Simulation summary

Q: What does RPBE//rev-vdW-DF2 give for the reaction SiH2N(CH3)2* → N(CH3)2* + SiH2* on Co/Si-terminated CoSi2(110) (remark: not checked against measurements)?
A: The ΔEr (each adsorbed species calculated separately) is -0.20 eV.

Q: What does optB88-vdW//rev-vdW-DF2 give for the reaction Hf(N(CH3)2)CpN* + H* → HfCpN* + HN(CH3)2* on Hf/N-terminated HfN(100) (remark: this method puts whole depositions too far uphill)?
A: The ΔEr (each adsorbed species calculated separately) is 1.49 eV.

Task: estimate the optB88-vdW//rev-vdW-DF2 result for the decomposition of surface-bound CHCHCCHO to surface-bound CHCHCCO and hydrogen adatom on Rh(100) (remark: not checked against measurements).
Answer: ΔEr (each adsorbed species calculated separately) 0.23 eV

Q: What does r2SCAN+rVV10//rev-vdW-DF2 give for the elementary step SiClF3* → SiF3* + Cl* at the Si/Ti-terminated (0001) surface of Ti5Si3 (remark: not checked against measurements; run without spin, with rev-vdW-DF2's change with spin added; the program warned about an electronic state)?
A: The ΔEr (each adsorbed species calculated separately) is -1.84 eV.

Task: estimate the optB88-vdW//rev-vdW-DF2 result for the reaction H2* → 2 H* on Al/Sc-terminated Al3Sc(111) precovered with 16.4 Al per nm² (slab cell with a surface area of 1.16 nm²) (remark: not checked against measurements; the surface itself rearranges).
Answer: ΔEr (each adsorbed species calculated separately) -0.83 eV

Task: estimate the r2SCAN on r2SCAN+rVV10 geometries result for the reaction Si-C + CH3OH → Si-OCH3 + H-C of one molecule with one Si-C bond in amorphous SiOCN containing 11 atomic percent hydrogen (modeled as Si40O40N18C10H14) (at a typical Si–C linkage of 1.84 Å, target Si bonded to 1 O and 3 C, leaving C to 2 H and 2 Si, with Si–C–X angles of 105°, 109° and 114°) (remark: the same calculation in r2SCAN+rVV10 missed its lab check on reaction energies; the glass is a bond-switching model).
Answer: reaction energy ΔE referenced to the isolated molecule and the bare glass, negative if favorable 1.01 eV

Task: estimate the rev-vdW-DF2 result for the dissociation of adsorbed Hf(CH3O)(CH3) to adsorbed Hf(CH3O) and CH3 on Si-terminated HfSi(210) (lattice constants b < c < a) (remark: this method puts whole depositions too far uphill).
Answer: ΔEr (each adsorbed species calculated separately) 1.08 eV

Q: What does RPBE//rev-vdW-DF2 give for AlH(CH3)2I* + Cu* ⟶ Al(CH3)2I* + CuH* on the mixed Al-Cu termination of the θ phase of CuAl2, (101) face (remark: this method puts whole depositions too far uphill; a bond is so stretched that an adsorbate may be little more than its pieces; an adsorbate has partly split)?
A: The ΔEr (each adsorbed species calculated separately) is 0.20 eV.

Q: What does optB88-vdW//rev-vdW-DF2 give for the reaction Al(N(CH3)2)2* + CuI* → Al(N(CH3)2)2I* + Cu* on Al/Cu-terminated η2-CuAl(001) (axes b < c < a) (remark: this method puts whole depositions too far uphill)?
A: The ΔEr (each adsorbed species calculated separately) is 0.21 eV.

Q: What does rev-vdW-DF2//r2SCAN+rVV10 give for the etch step (*N)2(*NH)Si(NH2) + HCl(g) → (*N)2SiCl(NH2)···*NH2 (HCl adding across the Si-N back bond (to *NH)) on a-Si3N4 (NH2 areal density = 4.3 nm⁻², NH areal density = 4.3 nm⁻²) (at the Si coordinated before reaction to four N (1.71, 1.71, 1.81, 1.85 Å), 1.16 nm² cell) (remark: not checked against measurements; its edge-sharing tetrahedra may be unusually reactive; one patch of a glass that a learned potential made; one site of one small amorphous model; other bonds change too; the surface is metastable, as it has a lower form)?
A: The energy change on forming the product from the separated reactants is -2.24 eV.

Task: estimate the RPBE//r2SCAN+rVV10 result for the ligand transfer Cl* + Zn(C2H5)2 → C2H5* + ZnCl(C2H5), which hands C2H5 to a top Mg atom (originally bonded to 5 Cl) on MgCl2 surface with (10-14) orientation (1.56 nm² slab cell) (remark: not checked against measurements; the product has a lower form).
Answer: E_rxn, isolated reactants to isolated products 1.64 eV and desorption energy (E_des) of the gas-phase product -0.05 eV

Q: What does r2SCAN+rVV10//rev-vdW-DF2 give for the elementary step HI* → H* + I* over the silicon-terminated (112) facet of tetragonal MoSi2 with oxygen preadsorbed at 14.5 atoms nm⁻² (slab cell with a surface area of 1.24 nm²) (remark: not checked against measurements; the surface itself rearranges; an adsorbed state may be short-lived; the layer rearranges into a lower form than its reference; the layer has a lower arrangement that the search missed; may include a further rebuilding of the surface)?
A: The ΔEr (each adsorbed species calculated separately) is -2.78 eV.

Q: What does r2SCAN+rVV10 give for the etch step (*C)2(*CH)CH + F2(g) → (*C)2CHF + *CHF (F2 breaking the C-C dimer bond) on H-saturated diamond(100)-(2×1) dimer rows, one H per dimer atom (1.01 nm² slab cell) (remark: not checked against measurements)?
A: The energy of the product relative to the separated reactants is -2.32 eV and the lowest reaction energy found among the sites, separated reactants to product is -2.87 eV.

Task: estimate the RPBE//rev-vdW-DF2 result for HCl_ads + O_ads -> OH_ads + Cl_ads on RuAl(110) (mixed Al/Ru-terminated) (remark: not checked against measurements).
Answer: ΔEr (each adsorbed species calculated separately) -0.94 eV

Task: estimate the optB88-vdW//rev-vdW-DF2 result for the reaction BH3* + Cl* → BH2* + HCl* on the W(110) surface (remark: not checked against measurements).
Answer: ΔEr (each adsorbed species calculated separately) 2.13 eV

Task: estimate the rev-vdW-DF2 on r2SCAN+rVV10 geometries result for the reaction Si-N + HBr → Si-Br + H-N of one molecule with one Si-N bond in silicon-rich amorphous SiN:H containing 13 at.% hydrogen (modeled as Si52N56H16) (site-averaged over 3 representative bonds) (remark: the same calculation in r2SCAN+rVV10 missed its lab check on reaction energies; the glass is a bond-switching model; many such bonds gave no path; at some sites the attacked bond doesn't fully break).
Answer: reaction energy ΔE referenced to the isolated molecule and the bare glass, negative if favorable 0.15 eV

Q: What does r2SCAN+rVV10 give for the reaction Cl* + H* → HCl(g) (recombinative desorption) at neighbouring atoms of two dimers in one row (Ge-Cl and Ge-H) on otherwise hydrogen-passivated Ge(001)(2×1) with one gallium atom incorporated as the first atom's intradimer neighbour (bare Ga (no H), cell area 2.56 nm²) (remark: not checked against measurements)?
A: The reaction energy ΔEr to the isolated products is 2.19 eV.

Q: What does PBE0-D3(BJ) on r2SCAN+rVV10 geometries give for the reaction Si-Si + H2S → Si-SH + H-Si of one molecule with one Si-Si bond in amorphous hydrogenated silicon with 10 at.% hydrogen content (simulated as H12Si108) (attack on Si with 4 Si neighbours at one 2.35 Å bond chosen for a low-lying transition state, the departing Si having 4 Si neighbours at 99°, 104° and 119° to the bond) (remark: the same calculation in r2SCAN+rVV10 missed its lab check on reaction energies; a learned potential made the glass; other bonds change too; some cells of the glass have a lower form)?
A: The reaction energy ΔE referenced to the isolated molecule and the bare glass, negative if favorable is -0.53 eV.

Task: estimate the RPBE//rev-vdW-DF2 result for the reaction Al(N(CH3)2)2(acac)* → Al(N(CH3)2)2* + acac* on Al-terminated NiAl(100) (acac: acetylacetonate) (remark: this method puts whole depositions too far uphill).
Answer: ΔEr (each adsorbed species calculated separately) -0.14 eV

Q: What does r2SCAN+rVV10//rev-vdW-DF2 give for the elementary step HCOOH* → HCOO* + H* on I-covered Mo(110) with 5.3 preadsorbed I atoms per nm² (slab cell with a surface area of 1.12 nm²) (remark: not checked against measurements)?
A: The ΔEr (each adsorbed species calculated separately) is -1.13 eV.

Q: What does r2SCAN+rVV10//rev-vdW-DF2 give for N2H4(ads) → 2 NH2(ads) on Ru(0001) with 5.9 preadsorbed Cl atoms per nm² (slab cell with a surface area of 1.02 nm²) (remark: not checked against measurements)?
A: The ΔEr (each adsorbed species calculated separately) is -1.09 eV.

Task: estimate the rev-vdW-DF2//r2SCAN+rVV10 result for the etch step *SH + *SH → *S + H2S(g) (H2S forming from SH and a neighbouring SH; once the site has reacted with 2 HBr) on bare cubic zinc-blende ZnS(110) (1.22 nm² slab cell) (remark: not checked against measurements; other bonds change too; the initial surface may have a lower form).
Answer: reaction energy (to separated products), optimal site found 0.63 eV

Q: What does optB88-vdW//rev-vdW-DF2 give for the reaction CH2CH(CH2)O* → CH2CHCH2* + O* on Pt(111) (remark: not checked against measurements)?
A: The ΔEr (each adsorbed species calculated separately) is -0.25 eV.

Q: What does r2SCAN on r2SCAN+rVV10 geometries give for the reaction Si-N + HCl → Si-Cl + H-N of one molecule with one Si-N bond in Si4O5N2 in non-crystalline form (N bound to 3 Si is displaced from Si with 2 O and 2 N ligands, at a single representative 1.73 Å bond forming Si–N–Si angles of 107° and 129°) (remark: the same calculation in r2SCAN+rVV10 missed its lab check on reaction energies; a learned potential made the glass; the attacked bond doesn't fully break)?
A: The reaction energy ΔE referenced to the isolated molecule and the bare glass, negative if favorable is 1.43 eV.

Task: estimate the r2SCAN on r2SCAN+rVV10 geometries result for the reaction Ge-S + H2 → Ge-H + H-S of one molecule with one Ge-S bond in amorphous GeS2 (at one 2.33 Å bond picked for a low transition state, with the attacked Ge bonded to 4 S, and the leaving S to 3 Ge at angles of 76° and 81° to the bond) (remark: the same calculation in r2SCAN+rVV10 missed its lab check on reaction energies; a learned potential made the glass).
Answer: reaction energy ΔE referenced to the isolated molecule and the bare glass, negative if favorable -0.24 eV

Q: What does rev-vdW-DF2//r2SCAN+rVV10 give for the etch step (*Ge)SiBr3 + H(g) → *Ge• + SiHBr3(g) (H• breaking the last Si-Ge back bond, from the Si side) on Ge(111), with one H on each top Ge atom (1.25 nm² cell) (remark: not checked against measurements)?
A: The E_rxn, isolated reactants to isolated products is -1.11 eV, the ΔE_rxn (separated reactants → adsorbed products, before desorption) is -1.45 eV and the desorption energy (E_des) of the gas-phase product is 0.35 eV.

Task: estimate the r2SCAN+rVV10//rev-vdW-DF2 result for CH3C(a) → CH3(a) + C(a), CoAl(110), Al/Co termination (remark: not checked against measurements; the slab's lower magnetic state isn't used).
Answer: ΔEr (each adsorbed species calculated separately) 0.26 eV

Task: estimate the optB88-vdW//rev-vdW-DF2 result for the dissociation step *CHCCHCC → *CHCCHC + *C on the (100) facet of Ir (remark: not checked against measurements).
Answer: ΔEr (each adsorbed species calculated separately) -0.55 eV

Task: estimate the ωB97M-V//r2SCAN+rVV10 result for the ligand transfer F* + NbCl5 → Cl* + NbFCl4, which hands Cl to a top Ga atom (originally bonded to 5 F) on GaF3(01-12) at its fivefold site (2.01 nm² cell) (remark: not checked against measurements; the ligand ends on another atom).
Answer: E_rxn, isolated reactants to isolated products -0.54 eV

Task: estimate the RPBE//rev-vdW-DF2 result for dissociation of adsorbed SiH2Cl2 into SiHCl2* and H* on Ni-terminated δ-Ni2Si(100) (lattice parameters b < a < c) bearing 5.7 Cl atoms per nm² (slab cell with a surface area of 1.05 nm²) (remark: not checked against measurements; the layer rearranges into a higher form than its reference, and a lower one may exist).
Answer: ΔEr (each adsorbed species calculated separately) -0.09 eV

Task: estimate the rev-vdW-DF2//r2SCAN+rVV10 result for the etch step (*Si)GeCl3 + *Si-Cl → *Si-*Si + GeCl4(g), where the two that stay were already bonded before the step (GeCl4 leaving, with a neighbour's Cl; once the site has reacted with 2 HCl) on Si0.5Ge0.5(100)-2×1 with one Cl saturating the dangling bond of each dimer atom (initial d(Ge-Cl) = 2.15, 2.15, 2.15 Å and d(Ge-Si) = 2.43 Å at the reacting Ge, 2.43 Å bond broken, cell area 1.22 nm²) (remark: r2SCAN+rVV10 missed its lab check on desorption; includes the strain of a crowded layer; may include the relief of strain in an etched pit; one random arrangement of the alloy).
Answer: reaction energy for infinitely separated products 1.77 eV

Task: estimate the rev-vdW-DF2//r2SCAN+rVV10 result for the reaction In(CH3)3(g) + NH2* → NH(In(CH3)2)* + CH4(g) (exchange with a surface group; the two bonds swap partners) at a surface Al atom on (0001) surface of AlN, hydrogen-terminated away from the reaction site (75% H coverage of the top-layer atoms, H bonded to a neighbouring Al, lateral cell area 1.00 nm²) (remark: not checked against measurements; other bonds change too; the surface rearranged as it relaxed).
Answer: energy of reaction between isolated reactants and isolated products -2.00 eV, ΔE_rxn from the separated reactants to the adsorbed products, prior to desorption -2.15 eV and E_des of the gaseous product 0.15 eV